DFT results

Formula	Space group	Case	Functional	Remark	Result
trigonal Rh2Pt7(10-10) surface	#162	4.1 Å film	GGA-PBEsol	-	density of states within about 0.2 eV of the Fermi energy 2.613 states/eV per atom
Ru3Ir	P63/mmc	(10-10) surface, 9.3 Å film	LDA	doubtful	density of states within about 0.2 eV of the Fermi energy 1.410 states/eV per atom
cubic Fe2CoAl(1 1 0) surface	#216	6.0 Å film	GGA-PBEsol	-	density of states within about 0.2 eV of the Fermi energy 0.935 states/eV per atom; spin polarization near EF -44.12 %; largest local spin magnetic moment μ_spin 2.580 Bohr magnetons
trigonal Mg4Pd2Ag3(10-10) surface	#164	3.9 Å film	r2SCAN+D3(BJ)-ATM	doubtful	density of states within about 0.2 eV of the Fermi energy 0.263 states/eV per atom
AuZn2Ga	-	(110) film, about 7 Å thick	rMS-RPBEl	-	density of states within about 0.2 eV of the Fermi energy 0.262 states/eV per atom
monoclinic Co2Pt3Ni4(0 0 1) surface	#12	11.1 Å film	r²SCAN	-	density of states within about 0.2 eV of the Fermi energy 0.925 states/eV per atom; spin polarization near EF -69.09 %; largest local spin magnetic moment μ_spin 2.153 Bohr magnetons
hexagonal MnFe2Ni(11-20) surface	#187	6.1 Å film	GGA-PBEsol	doubtful	density of states within about 0.2 eV of the Fermi energy 1.220 states/eV per atom; spin polarization near EF -15.07 %; largest local spin magnetic moment μ_spin 2.707 Bohr magnetons
CsCl-type LiTl(1 1 0) surface	-	21.7 Å film	LDA	doubtful	density of states within about 0.2 eV of the Fermi energy 0.327 states/eV per atom
trigonal Mo2Al(10-11) surface	#164	8.8 Å film	GGA-PBEsol	-	density of states within about 0.2 eV of the Fermi energy 0.689 states/eV per atom
orthorhombic SrLaAu3(0 0 1) surface	#63	6.9 Å film	HSEsol	-	density of states within about 0.2 eV of the Fermi energy 0.599 states/eV per atom
HfZr2Cu	P4/mmm	(110) surface, 8.9 Å film	optB88-vdW	-	density of states within about 0.2 eV of the Fermi energy 1.316 states/eV per atom
tetragonal Y3AgZn2(1 0 1) surface	#123	6.7 Å film	r2SCAN+D3(BJ)-ATM	-	density of states within about 0.2 eV of the Fermi energy 1.095 states/eV per atom